[r2SCAN shifted to the HSE06 gap] PbTi4(PO4)6 (space group R-3): direct absorption edge (α = 1 μm⁻¹) = 4.56 eV, calculated optical absorption onset relative to Eg = 0.01 eV, direct absorption edge (α = 10 μm⁻¹) = 4.61 eV, α_direct at λ = 589 nm = 0.00 per μm, η_max of an ideal 0.5 μm thick solar cell (direct transitions only) = 0.0 %
[r2SCAN+rVV10 shifted to the HSE06 gap] C10H19N2O5P (space group P-1): direct absorption edge (α = 1 μm⁻¹) = 6.85 eV, calculated optical absorption onset relative to Eg = 0.06 eV, direct absorption edge (α = 10 μm⁻¹) = 6.91 eV, α_direct at λ = 589 nm = 0.00 per μm, η_max of an ideal 0.5 μm thick solar cell (direct transitions only) = 0.0 %
[r2SCAN+U shifted to the HSE06 gap] BaFe(CO3)2 (space group P-1): direct absorption edge (α = 1 μm⁻¹) = 4.87 eV, calculated optical absorption onset relative to Eg = 0.93 eV, direct absorption edge (α = 10 μm⁻¹) = 5.61 eV, α_direct at λ = 589 nm = 0.00 per μm, η_max of an ideal 0.5 μm thick solar cell (direct transitions only) = 0.0 %
[r2SCAN shifted to the HSE06 gap with spin–orbit coupling] YBiV2O8 (space group I-4m2): direct absorption edge (α = 1 μm⁻¹) = 4.11 eV, calculated optical absorption onset relative to Eg = 0.12 eV, direct absorption edge (α = 10 μm⁻¹) = 4.22 eV, α_direct at λ = 589 nm = 0.00 per μm, η_max of an ideal 0.5 μm thick solar cell (direct transitions only) = 0.0 %
[r2SCAN+rVV10 shifted to the HSE06 gap] C12H30IKN6O6 (space group R-3): direct absorption edge (α = 1 μm⁻¹) = 4.97 eV, calculated optical absorption onset relative to Eg = 0.08 eV, direct absorption edge (α = 10 μm⁻¹) = 6.17 eV, α_direct at λ = 589 nm = 0.00 per μm, η_max of an ideal 0.5 μm thick solar cell (direct transitions only) = 0.0 %
[r2SCAN+rVV10 shifted to the HSE06 gap] Cs3Pb2Cl4F3 (space group Imm2): direct absorption edge (α = 1 μm⁻¹) = 4.16 eV, calculated optical absorption onset relative to Eg = 0.03 eV, direct absorption edge (α = 10 μm⁻¹) = 4.51 eV, α_direct at λ = 589 nm = 0.00 per μm, η_max of an ideal 0.5 μm thick solar cell (direct transitions only) = 0.0 %
[r2SCAN+U shifted to the HSE06 gap] Zn2VO4 (space group P4122): direct absorption edge (α = 1 μm⁻¹) = 2.82 eV, calculated optical absorption onset relative to Eg = 0.07 eV, direct absorption edge (α = 10 μm⁻¹) = 4.00 eV, α_direct at λ = 589 nm = 0.00 per μm, η_max of an ideal 0.5 μm thick solar cell (direct transitions only) = 5.3 %
[r2SCAN+rVV10 shifted to the HSE06 gap] LiTlDyCl5 (space group C2/c) (remark: 4f levels left out): direct absorption edge (α = 1 μm⁻¹) = 5.48 eV, calculated optical absorption onset relative to Eg = 0.21 eV, direct absorption edge (α = 10 μm⁻¹) = 5.82 eV, α_direct at λ = 589 nm = 0.00 per μm, η_max of an ideal 0.5 μm thick solar cell (direct transitions only) = 0.0 %
[r2SCAN+U+rVV10 shifted to the HSE06 gap] chalcophanite (ZnMn3O7·3H2O): direct absorption edge (α = 1 μm⁻¹) = 3.74 eV, calculated optical absorption onset relative to Eg = 0.09 eV, direct absorption edge (α = 10 μm⁻¹) = 4.26 eV, α_direct at λ = 589 nm = 0.00 per μm, η_max of an ideal 0.5 μm thick solar cell (direct transitions only) = 0.5 %
[r2SCAN+U shifted to the HSE06 gap] LiFeSe4O10 (space group Pnc2): direct absorption edge (α = 1 μm⁻¹) = 3.11 eV, calculated optical absorption onset relative to Eg = 0.18 eV, direct absorption edge (α = 10 μm⁻¹) = 3.96 eV, α_direct at λ = 589 nm = 0.00 per μm, η_max of an ideal 0.5 μm thick solar cell (direct transitions only) = 3.6 %
[r2SCAN+rVV10 shifted to the HSE06 gap] CdSb2O4 (space group C2/m): direct absorption edge (α = 1 μm⁻¹) = 3.78 eV, calculated optical absorption onset relative to Eg = 0.41 eV, direct absorption edge (α = 10 μm⁻¹) = 4.13 eV, α_direct at λ = 589 nm = 0.00 per μm, η_max of an ideal 0.5 μm thick solar cell (direct transitions only) = 0.5 %
[r2SCAN shifted to the HSE06 gap] CaV2O6 (space group C2/m): direct absorption edge (α = 1 μm⁻¹) = 4.24 eV, calculated optical absorption onset relative to Eg = 0.12 eV, direct absorption edge (α = 10 μm⁻¹) = 4.36 eV, α_direct at λ = 589 nm = 0.00 per μm, η_max of an ideal 0.5 μm thick solar cell (direct transitions only) = 0.0 %
[r2SCAN shifted to the HSE06 gap] La2Cu(SeO3)4 (space group P21/c): direct absorption edge (α = 1 μm⁻¹) = 4.16 eV, calculated optical absorption onset relative to Eg = 0.01 eV, direct absorption edge (α = 10 μm⁻¹) = 6.19 eV, α_direct at λ = 589 nm = 0.00 per μm, η_max of an ideal 0.5 μm thick solar cell (direct transitions only) = 0.0 %
[r2SCAN shifted to the HSE06 gap] LiAgSiF6 (space group P-31c): direct absorption edge (α = 1 μm⁻¹) = 6.09 eV, calculated optical absorption onset relative to Eg = 0.69 eV, direct absorption edge (α = 10 μm⁻¹) = 9.09 eV, α_direct at λ = 589 nm = 0.00 per μm, η_max of an ideal 0.5 μm thick solar cell (direct transitions only) = 0.0 %
[r2SCAN shifted to the HSE06 gap] Rb3PrPm2O6 (space group C2/m) (remark: 4f levels left out): direct absorption edge (α = 1 μm⁻¹) = 4.92 eV, calculated optical absorption onset relative to Eg = 0.08 eV, direct absorption edge (α = 10 μm⁻¹) = 5.31 eV, α_direct at λ = 589 nm = 0.00 per μm, η_max of an ideal 0.5 μm thick solar cell (direct transitions only) = 0.0 %
[r2SCAN+U+rVV10 shifted to the HSE06 gap] (NH4)2FeF5·H2O (space group Pbcn): direct absorption edge (α = 1 μm⁻¹) = 5.14 eV, calculated optical absorption onset relative to Eg = 0.00 eV, direct absorption edge (α = 10 μm⁻¹) = 5.78 eV, α_direct at λ = 589 nm = 0.00 per μm, η_max of an ideal 0.5 μm thick solar cell (direct transitions only) = 0.0 %
[r2SCAN+U shifted to the HSE06 gap] BiNiPaO6 (space group P312): direct absorption edge (α = 1 μm⁻¹) = 3.19 eV, calculated optical absorption onset relative to Eg = 0.33 eV, direct absorption edge (α = 10 μm⁻¹) = 4.21 eV, α_direct at λ = 589 nm = 0.00 per μm, η_max of an ideal 0.5 μm thick solar cell (direct transitions only) = 2.8 %
[r2SCAN+U shifted to the HSE06 gap] Ba6Mn5O16 (space group Cmce): direct absorption edge (α = 1 μm⁻¹) = 3.74 eV, calculated optical absorption onset relative to Eg = 0.03 eV, direct absorption edge (α = 10 μm⁻¹) = 4.08 eV, α_direct at λ = 589 nm = 0.00 per μm, η_max of an ideal 0.5 μm thick solar cell (direct transitions only) = 0.5 %
[r2SCAN+U shifted to the HSE06 gap] Ba2YCr2F11 (space group P32): direct absorption edge (α = 1 μm⁻¹) = 4.28 eV, calculated optical absorption onset relative to Eg = 0.01 eV, direct absorption edge (α = 10 μm⁻¹) = 9.07 eV, α_direct at λ = 589 nm = 0.00 per μm, η_max of an ideal 0.5 μm thick solar cell (direct transitions only) = 0.0 %
[r2SCAN shifted to the HSE06 gap with spin–orbit coupling] CsNa2BiCl6 (space group R3): direct absorption edge (α = 1 μm⁻¹) = 3.96 eV, calculated optical absorption onset relative to Eg = 0.03 eV, direct absorption edge (α = 10 μm⁻¹) = 3.96 eV, α_direct at λ = 589 nm = 0.00 per μm, η_max of an ideal 0.5 μm thick solar cell (direct transitions only) = 0.0 %
[r2SCAN shifted to the HSE06 gap with spin–orbit coupling] Cs5TlF6 (space group C2/m): direct absorption edge (α = 1 μm⁻¹) = 5.77 eV, calculated optical absorption onset relative to Eg = 0.01 eV, direct absorption edge (α = 10 μm⁻¹) = 5.77 eV, α_direct at λ = 589 nm = 0.00 per μm, η_max of an ideal 0.5 μm thick solar cell (direct transitions only) = 0.0 %
[r2SCAN+U shifted to the HSE06 gap] K2Fe(SO4)2·2H2O (space group P-1): direct absorption edge (α = 1 μm⁻¹) = 5.70 eV, calculated optical absorption onset relative to Eg = 1.35 eV, direct absorption edge (α = 10 μm⁻¹) = 6.28 eV, α_direct at λ = 589 nm = 0.00 per μm, η_max of an ideal 0.5 μm thick solar cell (direct transitions only) = 0.0 %
[r2SCAN shifted to the HSE06 gap] Ga2TiO5 (space group C2/c): direct absorption edge (α = 1 μm⁻¹) = 4.29 eV, calculated optical absorption onset relative to Eg = 0.23 eV, direct absorption edge (α = 10 μm⁻¹) = 4.68 eV, α_direct at λ = 589 nm = 0.00 per μm, η_max of an ideal 0.5 μm thick solar cell (direct transitions only) = 0.0 %
[r2SCAN+U+rVV10 shifted to the HSE06 gap] C14H26MnO20S2 (space group P-1): direct absorption edge (α = 1 μm⁻¹) = 4.16 eV, calculated optical absorption onset relative to Eg = 0.53 eV, direct absorption edge (α = 10 μm⁻¹) = 4.49 eV, α_direct at λ = 589 nm = 0.00 per μm, η_max of an ideal 0.5 μm thick solar cell (direct transitions only) = 0.0 %